With vdW-DF2, we obtain for substitutional Cl on the Se site in trigonal Sn$_{4}$NbS$_{8}$Se$_{2}$ (P$\bar{3}$m1, No. 164) (substitution level 1/6) (remark: doubtful: it includes the strain energy of another functional's geometry) an energy of substitution of -1.26 eV.

With PET-OMAD-S (machine-learned potential), we obtain for substitutional Nb on the Ta site (site 2 of 2) in triclinic VTi$_{2}$Ta$_{3}$C$_{6}$ (P$\bar{1}$, No. 2) (substitution level 1/6) an energy of substitution of 0.20 eV.

Calculations on Pd substituting for Rh (site 1 of 3) in Sr2Rh4AgSb3 (P-4m2) (1 in 16) with optB88-vdW (remark: doubtful: it includes the strain energy of another functional's geometry) yield an energy of substitution of -0.25 eV.

Calculations on substitutional Ni on the Pb site in B1 lead(II) selenide (substitution level 1/16) with PBEsol yield an energy of substitution of 2.16 eV.